Hf4AlC2As (space group P-6m2, hexagonal) by DFT-PBEsol → mean atomic volume 16 A^3/atom